formula; space group; method; result
CeAgCsBr6; P-31c; HSE06 hybrid DFT; "computed least direct gap 1.90 eV; computed band gap with spin-orbit coupling 1.69 eV; computed least direct gap with spin-orbit coupling 1.69 eV"
Sr2MnNbO6; C2/m; HSE06 hybrid DFT; computed least direct gap 2.72 eV